DFT results

compound & symmetry & system & theory & remark & result \\
\hline
hexagonal osmium & P6$_{3}$/mmc & single Os vacancy at the (0001) deformation fault (I2) & RPBE on r2SCAN geometries & not checked against measurements; the reference site may not be converged & segregation energy at the site closest to the fault plane (negative = bound) -0.302 eV \\
one scandium atom incorporated in delta-phase Ni$_{2}$Si at the silicon lattice site 0.6 Å below the (100) surface terminated by nickel & - & axes b < a < c & r2SCAN+rVV10 on rescaled rev-vdW-DF2 geometries & the same calculation in rev-vdW-DF2 missed its lab check on pure metals & segregation energy relative to the equivalent site 3.5 Å below the surface (negative if this site is favored) -0.21 eV \\